Simulation summary

Task: estimate the RPBE result for Ge replacing Si (Ge_Si) in Mn5Si3-type pentatitanium trisilicide (16.7% Ge).
Answer: electronic DOS in a window of about ±0.4 eV centered on the Fermi energy 0.685 states/eV per atom

Q: What does AM05 give for Nb replacing Zr (Nb_Zr) in Zr2N (P4_2/mnm) (12.5% Nb)?
A: The electronic DOS in a window of about ±0.4 eV centered on the Fermi energy is 0.466 states/eV per atom.

Task: estimate the DFT-PBE result for B substituting for N in Hf3CN2 (P-3m1) (25% B).
Answer: electronic DOS in a window of about ±0.4 eV centered on the Fermi energy 0.282 states/eV per atom

Q: What does vdW-DF-cx give for Hf3ZrC2N2 (Pmm2)?
A: The electronic DOS in a window of about ±0.4 eV centered on the Fermi energy is 0.206 states/eV per atom.

Q: What does revTPSS give for a neutral Ag vacancy (V_Ag) in Li2AgIn (F-43m) (32-atom cell)?
A: The electronic DOS in a window of about ±0.4 eV centered on the Fermi energy is 0.335 states/eV per atom.

Q: What does DFT-r2SCAN give for Ti2NbTa2C5 (C2/m)?
A: The electronic DOS in a window of about ±0.4 eV centered on the Fermi energy is 0.301 states/eV per atom.

Task: estimate the DFT-PBE result for Co replacing Fe (Co_Fe) in L21 TiFe2Sn (12.5% Co).
Answer: electronic DOS in a window of about ±0.4 eV centered on the Fermi energy 0.423 states/eV per atom, total spin magnetic moment of the cell 0.908 Bohr magnetons and largest single-site spin moment (m_max) 0.731 Bohr magnetons

Q: What does DFT-r2SCAN give for Ta replacing Nb (Ta_Nb) in NbSiC2 (P6_3mc) (1 in 8)?
A: The electronic DOS in a window of about ±0.4 eV centered on the Fermi energy is 0.361 states/eV per atom.

Q: What does revPBE give for a neutral Si vacancy in β-ZrSi (Cmcm) (24-atom cell)?
A: The electronic DOS in a window of about ±0.4 eV centered on the Fermi energy is 0.478 states/eV per atom.

Task: estimate the DFT (LDA) result for a neutral C vacancy (V_C) (site 1 of 3) in Si2CGe (P3m1) (36-atom cell).
Answer: electronic DOS in a window of about ±0.4 eV centered on the Fermi energy 0.235 states/eV per atom

Task: estimate the DFT (LDA) result for a neutral In-on-Ag antisite in YAg4In (F-43m) (24-atom cell) (remark: doubtful).
Answer: electronic DOS in a window of about ±0.4 eV centered on the Fermi energy 0.293 states/eV per atom

Task: estimate the DFT-PBE result for HfZr3Nb4N8 (P-6m2).
Answer: electronic DOS in a window of about ±0.4 eV centered on the Fermi energy 0.374 states/eV per atom